Q: What does r²SCAN + spin-orbit coupling give for Cs2ZnBr4 in P21/m?
A: The spin-splitting energy ΔE (VB) is 0.00 meV, the coefficient α of the SOC-induced valence-band spin splitting is 0.00 eV Å, the SOC-induced conduction-band spin splitting is 0.00 meV and the spin-splitting coefficient α_CB is 0.00 eV Å.

Q: What does r2SCAN give for Y3Co2Sn3 in Cmcm?
A: The cobalt electric field gradient (V_zz) is 4.48 ×10²¹ V/m², the asymmetry parameter of the electric field gradient at Co is 0.47, the magnitude of the Co quadrupole coupling constant is 45.5 MHz and the highest nuclear quadrupole resonance frequency of cobalt is 9.51 MHz.

Q: What does r2SCAN give for Pt3Si in C2/m?
A: The absorptive part of the interband relative permittivity at 3 eV is 16 and the absorptive part of the interband relative permittivity at 5 eV is 9.1.

Q: What does HSE06 give for CsTlTe in C2/m?
A: The calculated bandgap is 1.72 eV.

Q: What does HSE06 give for FeZrSbO6 in P312?
A: The calculated bandgap is 3.58 eV.

Q: What does r²SCAN+U give for CsFeScF6 in C2?
A: The scandium electric field gradient (V_zz) is 0.80 ×10²¹ V/m², the asymmetry parameter of the electric field gradient at Sc is 0.17, the magnitude of the Sc quadrupole coupling constant is 4.25 MHz and the highest nuclear quadrupole resonance frequency of scandium is 0.907 MHz.

Q: What does r2SCAN give for ScZr6Zn2 in C2/m?
A: The unscreened plasma energy of the conduction electrons is 2.69 eV, the lowest of the three principal unscreened plasma energies is 2.21 eV, the first (lowest) plasmon energy is 15.32 eV, the plasmonic figure of merit −ε′/ε″ at 633 nm is 0.10, the solar absorptance of an opaque sample is 40 % and the luminous transmittance T_lum for a 10 nm thin film is 20 %.

Q: What does r²SCAN+rVV10 give for SrNdAgSe2S in Cmcm?
A: The shortest Ag–S bond length is 2.57 angstrom, the shortest Ag–Se bond length is 2.62 angstrom, the shortest Nd–S bond length is 2.89 angstrom and the shortest Sr–S bond length is 3.00 angstrom.